First-principles data

InGaAl4Sb2As4 in Cm by HSE06 => formation energy from the elements -0.43 eV per atom